Si(110), each top Si atom capped by one H, after adsorption of 3.2 HF nm⁻², removal of one surface atom as SiF4(g), surface unit cell of 1.25 nm²
functional: rev-vdW-DF2//r²SCAN+rVV10
remark: not checked against measurements; a rebuilt layer, which a real surface needn't reach; an upper bound
energy of removal at the most favourable site found, using surface ligands where any are needed: 1.16 eV